Simulation summary

With PBEsol, we obtain for hexagonal HfB2 (external pressure of 2.5 GPa) a resistivity times mean free path, ρλ (along c) of 23.23 10⁻¹⁶ Ω m².
Calculations on VWCO (R3m) with r2SCAN (remark: doubtful) yield a resistivity times mean free path, ρλ (along c) of 98.53 10⁻¹⁶ Ω m².